silicon vacancy (V_Si) near the interface of SiO2 with (001)-oriented Si0.5Ge0.5 coherently strained to silicon, a-SiO2 side, 0.6 Å from interface 1, local coordination 1 Ge + 2 O + 1 Si by r2SCAN meta-GGA (remark: one site in one model; its rebonding leaves an atom further out short of a bond; not converged with the cell's size; the same calculation in HSE06 missed its lab check) => transition level above valence band of Si0.5Ge0.5 (-1/-2) 0.40 eV
Si dangling bond (backed by two Si and one Ge) with N in place of the Si near the interface of HfO2/SiO2 on Si0.5Ge0.5(001) strained to Si, 0.6 Å from interface 1 into the Si0.5Ge0.5, whose upper (001) face abuts SiO2 by HSE06 hybrid DFT (remark: one site in one model; one charge is only metastable; this method missed its lab check) => transition level above valence band of Si0.5Ge0.5 (-1/-2) 0.79 eV
V_Ge near the interface of a pseudomorphic Si0.5Ge0.5 epilayer on Si(001), 7.7 Å into Si0.5Ge0.5 from interface no. 1, site having 3 Ge and 1 Si atoms as bonding partners by r2SCAN meta-GGA (remark: one site in one model; a nearby site is lower; a lower state of another sort isn't counted; the defect moves or rebonds away from this site; the same calculation in HSE06 missed its lab check) => transition level above valence band of Si0.5Ge0.5 (-1/-2) 0.19 eV